Simulation summary

Ba8Bi3AsSe2 (space group C2) was studied in DD-r²SCANH with spin-orbit coupling, where its calculated band gap equals 1.3 eV.